Calculated properties

* orthorhombic TaLaPb2O6 (space group Pmm2, #25): r2SCAN+rVV10 electron band mass 0.42 m_0
* trigonal ZnCdSSe (space group P3m1, #156), at 6 GPa: Stillinger-Weber (force field) atomic volume 22 Å^3/atom